Computed values

According to r2SCAN, yttrium iron chromium oxide (Y$_2$FeCrO$_6$) [P2$_1$/c, No. 14] has a formation energy of -3.01 eV per atom. According to Boltzmann equation in r2SCAN+U, with Fe's mass set to 127, silver copper iron oxide (Ag$_2$CuFeO$_4$) [P2/m, No. 10] (temperature: 300, mass of: Fe, mass: 127.0) (remark: without scattering by spins) has a mean lattice thermal conductivity at 300 K by the Boltzmann equation in r2SCAN+U, with one element's mass changed of 17.27 W/(m K), a lattice thermal conductivity in its best direction at 300 K by the Boltzmann equation in r2SCAN+U, with one element's mass changed of 25.33 W/(m K), a lattice thermal conductivity in its worst direction at 300 K by the Boltzmann equation in r2SCAN+U, with one element's mass changed of 11.70 W/(m K), a ratio of the best direction's lattice thermal conductivity to the worst's at 300 K by the Boltzmann equation in r2SCAN+U, with one element's mass changed of 2.17, a mean lattice thermal conductivity with one isotope of each element at 300 K by the Boltzmann equation in r2SCAN+U, with one element's mass changed of 17.47 W/(m K) and a lattice thermal conductivity along a at 300 K by the Boltzmann equation in r2SCAN+U, with one element's mass changed of 11.70 W/(m K). At the r2SCAN+rVV10 level, cubic cesium silver bismuth bromide shows a shear modulus of 11 GPa and a Young's modulus of 29 GPa. Experimentally, Cs2AgBiBr6 (Fm-3m) has a Young's modulus of 22.6 GPa. At the HSE06 level, cesium silver tantalum sulfide (Cs$_2$AgTaS$_4$) [Fddd, No. 70] shows a computed least direct gap of 3.64 eV. According to r2SCAN+rVV10, with independent particles, As3Se4 [C2/m] has a film's extinction coefficient k at 248 nm of 2.26 and a film's refractive index n at 248 nm of 0.62. According to r2SCAN, from the Fermi surface, SrMgIn$_3$ intermetallic [I-4m2, No. 119] has a mean plasma frequency of 4.27 eV. At the r2SCAN level, a chalcopyrite MgSnAs$_2$(110) slab shows a surface energy of 0.66 J/m². At the r2SCAN+rVV10 level, lithium calcium zinc phosphide (Li$_2$Ca$_3$Zn$_2$P$_4$) [C2/m, No. 12] shows a bulk modulus of 54 GPa. According to HSEsol, bismuth magnesium telluride (Bi$_4$MgTe$_7$) [P-3m1, No. 164] has a volume of 32.5 Å³ per atom. At the r2SCAN level, the (10-13) surface of Mn2Co3Al [P-3m1] shows a work function of 4.46 eV. According to r2SCAN+rVV10, for the best-conducting or the mean polarisation, strontium scandium oxide (SrSc$_2$O$_2$) [I4/mmm, No. 139] (remark: above a zero of ε1 at 2.22 eV that is too damped to count) has an energy of the lowest plasmon for the best-conducting or the mean polarisation of 11.98 eV. According to r2SCAN+rVV10, scandium rhodium phosphide (Sc$_3$Rh$_7$P$_4$) [C2/m, No. 12] has a width of the hyperbolic range of photon energy of 0.00 eV, a chroma C* of 4, a lightness L* of 77, a redness a* of -1, a yellowness b* of 4 and a least plasma energy over polarisations of 2.38 eV.